the product complex of the gas-phase protolysis InCl3 + HI → InCl2I + HCl, singlet; ωB97X-D3(BJ); entropy change from the isolated reactants at 298 K and 1 bar -110.4 J/(mol K); Hirshfeld partial charge summed over the first reactant's atoms -0.02 e
the reactant complex of the gas-phase ligand exchange Ti(N(CH3)2)4 + Al(CH3)3 → Ti(N(CH3)2)3(CH3) + Al(N(CH3)2)(CH3)2, singlet; ωB97X-D3(BJ); entropy change from the isolated reactants at 298 K and 1 bar -222.6 J/(mol K); Hirshfeld partial charge summed over the first reactant's atoms 0.35 e
an intermediate of the gas-phase ligand exchange MoOCl3 + AlH3 → MoH(O)Cl2 + AlH2Cl, doublet, with both the old and the new bonds; ωB97X-D3(BJ); entropy change from the isolated reactants at 298 K and 1 bar -157.8 J/(mol K); length of the additional Mo-Al bond between the two reactants 2.96 Å; Mo–Al Mayer BO (additional inter-reactant bond) 0.27; Hirshfeld partial charge summed over the first reactant's atoms 0.00 e; net spin population on the first reactant fragment 0.98
pre-reactive complex in the gas-phase reaction of C6H5NH2 with Si(NH2)(OSiH3)3 to give NH3 and Si(OSiH3)3(NHC6H5), singlet; second reactant: a molecular model of an amino group on oxide; surface modeled: silicon oxynitride; ωB97X-D3(BJ); entropy change from the isolated reactants at 298 K and 1 bar -199.1 J/(mol K); Hirshfeld partial charge summed over the first reactant's atoms 0.09 e
SiH2Cl2···HN(CH3)2 precursor complex on the gas-phase protolysis pathway to SiH2ClN(CH3)2 + HCl, singlet state; ωB97X-D3(BJ); entropy change from the isolated reactants at 298 K and 1 bar -159.5 J/(mol K); Hirshfeld partial charge summed over the first reactant's atoms -0.26 e
CuI···SiH4 precursor complex on the gas-phase silylation pathway to Cu(SiH3) + HI, singlet state; ωB97X-D3(BJ); entropy change from the isolated reactants at 298 K and 1 bar -107.2 J/(mol K); length of the additional Cu-H bond between the two reactants 1.63 Å; Cu–H Mayer BO (additional inter-reactant bond) 0.36; Hirshfeld partial charge summed over the first reactant's atoms -0.11 e
reactant complex of the gas-phase oxidative addition Ir(C2H4)Cp + NH3 → IrH(C2H4)(NH2)Cp, singlet state; ωB97X-D3(BJ); entropy change from the isolated reactants at 298 K and 1 bar -147.6 J/(mol K); Hirshfeld partial charge summed over the first reactant's atoms -0.27 e
the reactant complex of the gas-phase abstraction ZnCl2 + SiH3 → ZnCl + SiH3Cl, doublet; ωB97X-D3(BJ); entropy change from the isolated reactants at 298 K and 1 bar -101.6 J/(mol K); length of the additional Zn-Si bond between the two reactants 2.67 Å; Zn–Si Mayer BO (additional inter-reactant bond) 0.39; Hirshfeld partial charge summed over the first reactant's atoms -0.12 e; net spin population on the first reactant fragment 0.35
product complex in the MoOCl2 + CH3Cl abstraction channel of the gas-phase MoOCl3 + CH3 reaction, triplet state; ωB97X-D3(BJ); entropy change from the isolated reactants at 298 K and 1 bar -133.7 J/(mol K); Hirshfeld partial charge summed over the first reactant's atoms -0.17 e; net spin population on the first reactant fragment 1.99
intermediate in the gas-phase ligand-exchange reaction RhCl(CO)2 + AlH(CH3)2 → RhH(CO)2 + Al(CH3)2Cl, singlet, with both the reactant and the product bonds; ωB97X-D3(BJ); entropy change from the isolated reactants at 298 K and 1 bar -181.7 J/(mol K); length of the additional Rh-Al bond between the two reactants 2.75 Å; Rh–Al Mayer BO (additional inter-reactant bond) 0.21; Hirshfeld partial charge summed over the first reactant's atoms 0.05 e
the product complex of the gas-phase ligand exchange Ga(C2H5)3 + SiH2Cl2 → Ga(C2H5)2Cl + SiH2ClCH2CH3, singlet; ωB97X-D3(BJ); entropy change from the isolated reactants at 298 K and 1 bar -166.9 J/(mol K); length of the additional Ga-Cl bond between the two reactants 2.68 Å; Ga–Cl Mayer BO (additional inter-reactant bond) 0.22; Hirshfeld partial charge summed over the first reactant's atoms 0.08 e
prereaction complex for the ligand exchange CuCl(g) + SiH(CH3)3(g) → CuH(g) + SiCl(CH3)3(g), singlet state; ωB97X-D3(BJ); entropy change from the isolated reactants at 298 K and 1 bar -131.7 J/(mol K); length of the additional Cu-Si bond between the two reactants 2.48 Å; Cu–Si Mayer BO (additional inter-reactant bond) 0.39; Hirshfeld partial charge summed over the first reactant's atoms -0.14 e
prereaction complex for the ligand exchange VCl4(g) + Al(CH3)3(g) → V(CH3)Cl3(g) + Al(CH3)2Cl(g), calculated as a doublet; ωB97X-D3(BJ); entropy change from the isolated reactants at 298 K and 1 bar -152.1 J/(mol K); Hirshfeld partial charge summed over the first reactant's atoms 0.22 e; net spin population on the first reactant fragment 1.00
product complex of the vapor-phase ligand redistribution HfF4 + Al(C2H5)3 → Hf(C2H5)F3 + Al(C2H5)2F, singlet state; ωB97X-D3(BJ); entropy change from the isolated reactants at 298 K and 1 bar -168.4 J/(mol K); length of the additional F-Al bond between the two reactants 1.82 Å; F–Al Mayer BO (additional inter-reactant bond) 0.58; Hirshfeld partial charge summed over the first reactant's atoms -0.12 e
product complex of the gas-phase ligand exchange MoO2(acac)2 + AlH3 → MoH(O)2(acac) + AlH2(acac), singlet; acac: acetylacetonate; ωB97X-D3(BJ) (ωB97X-V for some structures); entropy change from the isolated reactants at 298 K and 1 bar -154.7 J/(mol K)
prereaction complex for the ligand exchange GaF3(g) + Si2H6(g) → GaHF2(g) + SiH3SiH2F(g), singlet state; ωB97X-D3(BJ); entropy change from the isolated reactants at 298 K and 1 bar -133.0 J/(mol K); length of the additional Ga-Si bond between the two reactants 2.94 Å; Ga–Si Mayer BO (additional inter-reactant bond) 0.14; Hirshfeld partial charge summed over the first reactant's atoms -0.20 e
the reactant complex of the gas-phase protolysis Al(CH3)3 + HCOOH → Al(HCOO)(CH3)2 + CH4, singlet; ωB97X-D3(BJ); entropy change from the isolated reactants at 298 K and 1 bar -165.5 J/(mol K); Hirshfeld partial charge summed over the first reactant's atoms -0.21 e
Al(C2H5)3···N2H4 precursor complex on the gas-phase protolysis pathway to Al(NH2NH)(C2H5)2 + C2H6, singlet state; ωB97X-D3(BJ); entropy change from the isolated reactants at 298 K and 1 bar -170.2 J/(mol K); Hirshfeld partial charge summed over the first reactant's atoms -0.29 e
reactant complex of the gas-phase abstraction Ir(EtCp)(cod) + OH → Ir(cyclo[CH2CH2CHCHCH2CHCHCH])(EtCp) + H2O, doublet; cod: 1,5-cyclooctadiene; ωB97X-D3(BJ); entropy change from the isolated reactants at 298 K and 1 bar -135.0 J/(mol K); length of the additional Ir-O bond between the two reactants 2.13 Å; Ir–O Mayer BO (additional inter-reactant bond) 0.69; Hirshfeld partial charge summed over the first reactant's atoms 0.30 e; net spin population on the first reactant fragment 0.83
the reactant complex of the gas-phase ligand exchange ZrCl4 + SiH3N(CH3)2 → Zr(N(CH3)2)Cl3 + SiH3Cl, singlet; ωB97X-D3(BJ); entropy change from the isolated reactants at 298 K and 1 bar -179.0 J/(mol K); Hirshfeld partial charge summed over the first reactant's atoms -0.18 e
reactant-side complex along the gas-phase abstraction path from TaI5 + SiH3 to TaI4 + SiH3I, calculated as a doublet; ωB97X-D3(BJ); entropy change from the isolated reactants at 298 K and 1 bar -143.7 J/(mol K); length of the additional Ta-Si bond between the two reactants 3.40 Å; Ta–Si Mayer BO (additional inter-reactant bond) 0.18; length of the additional Ta-H bond between the two reactants 2.13 Å; Ta–H Mayer BO (additional inter-reactant bond) 0.22; Hirshfeld partial charge summed over the first reactant's atoms -0.04 e
an intermediate of the gas-phase reaction MoOF4 + HOSiH2OSiH2OH → MoO(OSiH2OSiH2OH)F3 + HF, singlet, whose only reacting bonds are the old H-O and the new H-F, off the path; path: proton relay through the neighboring OH; second reactant: a molecular model of a pair of neighbouring silanols; surface modeled: silica; ωB97X-D3(BJ); entropy change from the isolated reactants at 298 K and 1 bar -183.4 J/(mol K); length of the additional Mo-O bond between the two reactants 1.83 Å; Mo–O Mayer BO (additional inter-reactant bond) 1.01; Hirshfeld partial charge summed over the first reactant's atoms -0.09 e
product-side complex on the gas-phase silylation pathway from HfCl4 + SiHCl3 to Hf(SiCl3)Cl3 + HCl, singlet state; ωB97X-D3(BJ); entropy change from the isolated reactants at 298 K and 1 bar -140.8 J/(mol K); length of the additional Hf-Cl bond between the two reactants 2.72 Å; Hf–Cl Mayer BO (additional inter-reactant bond) 0.39; Hirshfeld partial charge summed over the first reactant's atoms -0.05 e
an intermediate of the gas-phase oxidative addition Rh(acac) + SiH2Cl2 → Rh(SiH2Cl)(acac)Cl, triplet, with both the old and the new bonds, off the path; acac: acetylacetonate; ωB97X-D3(BJ) (remark: a ground state's spin is unsure); entropy change from the isolated reactants at 298 K and 1 bar -164.2 J/(mol K)
pre-reactive complex in the gas-phase reaction of SiCl3(CH2CH2CH3) with Si(OSiH3)3 to give SiCl2(CH2CH2CH3) and SiCl(OSiH3)3, doublet; second reactant: a molecular model of an E′ centre, which is a threefold Si with an unpaired electron; surface modeled: silica; ωB97X-D3(BJ); entropy change from the isolated reactants at 298 K and 1 bar -201.2 J/(mol K); Hirshfeld partial charge summed over the first reactant's atoms 0.11 e; net spin population on the first reactant fragment 0.00
intermediate in the gas-phase ligand-exchange reaction TiI4 + Al(CH3)2Cl → TiClI3 + Al(CH3)2I, singlet, with both the reactant and the product bonds; ωB97X-D3(BJ); entropy change from the isolated reactants at 298 K and 1 bar -161.9 J/(mol K); Hirshfeld partial charge summed over the first reactant's atoms 0.05 e
intermediate of the gas-phase ligand exchange Ti(N(CH3)2)3Cp + BH3 → TiH(N(CH3)2)2Cp + BH2N(CH3)2, singlet, with both the reactant and the product bonds; ωB97X-D3(BJ); entropy change from the isolated reactants at 298 K and 1 bar -199.4 J/(mol K); length of the additional Ti-B bond between the two reactants 2.55 Å; Ti–B Mayer BO (additional inter-reactant bond) 0.20; Hirshfeld partial charge summed over the first reactant's atoms 0.28 e
product complex of the vapor-phase ligand redistribution Rh(CH2CHCH2)3 + SiH2Cl2 → Rh(CH2CHCH2)2Cl + SiH2ClCH2CHCH2, singlet state; ωB97X-D3(BJ); entropy change from the isolated reactants at 298 K and 1 bar -181.3 J/(mol K); Hirshfeld partial charge summed over the first reactant's atoms 0.33 e
pre-reactive complex in the gas-phase reaction of CH3CH2OH with Si(O)(OSiH3)3 to give CH2CH2OH and Si(OH)(OSiH3)3, doublet; second reactant: a molecular model of a non-bridging oxygen, which is an Si-O radical; surface modeled: silica; ωB97X-D3(BJ); entropy change from the isolated reactants at 298 K and 1 bar -194.9 J/(mol K); Hirshfeld partial charge summed over the first reactant's atoms 0.19 e; net spin population on the first reactant fragment 0.09
prereaction complex for the ligand exchange NbF5(g) + SiH2Cl2(g) → NbClF4(g) + SiH2ClF(g), singlet state; ωB97X-D3(BJ); entropy change from the isolated reactants at 298 K and 1 bar -146.0 J/(mol K); Hirshfeld partial charge summed over the first reactant's atoms -0.15 e
encounter complex of Ru(CO)3 and SiH2Cl2 en route to the oxidative-addition product Ru(SiH2Cl)Cl(CO)3 in the gas phase, singlet state; ωB97X-D3(BJ); entropy change from the isolated reactants at 298 K and 1 bar -157.8 J/(mol K); Hirshfeld partial charge summed over the first reactant's atoms -0.19 e
intermediate complex on the reactant side of the transition state for the gas-phase insertion WOCl4 + SiH2 → WO(SiH2Cl)Cl3, singlet state; ωB97X-D3(BJ); entropy change from the isolated reactants at 298 K and 1 bar -149.6 J/(mol K); length of the additional W-H bond between the two reactants 2.07 Å; W–H Mayer BO (additional inter-reactant bond) 0.28; Hirshfeld partial charge summed over the first reactant's atoms 0.11 e